Simulation summary

| crystal | symmetry | method | calculated band gap [eV] |
|---|---|---|---|
| Bi2Cu2ZrO4S2 | I4/mmm | r2SCAN meta-GGA | 0.68 |
| silicon dichloride | C2/c | HSE06 hybrid DFT | 3.58 |
| C17H11Cl2N3Zn | P-1 | r2SCAN+rVV10 | 1.72 |
| Mo2Mn4Ga3C3 | C2/c | r2SCAN meta-GGA | 0.00 |
| KAgTiTe3 | P21/m | HSE06 hybrid DFT | 0.44 |
| AgMgAsO4 | I-4 | HSE06 hybrid DFT | 3.52 |
| CsNpVBr6 | P312 | HSE06 hybrid DFT | 3.75 |
| Zr2I3Cl3 | Amm2 | HSE06 hybrid DFT | 0.81 |
| Pt3CuAs8 | R-3 | r2SCAN meta-GGA | 0.00 |
| KEuMnO3 | Cmcm | HSE06 hybrid DFT | 1.72 |
| Pd3Zn2 | P4/mmm | r2SCAN meta-GGA | 0.00 |
| Zr8Rh3Cu | P4/mmm | r2SCAN meta-GGA | 0.00 |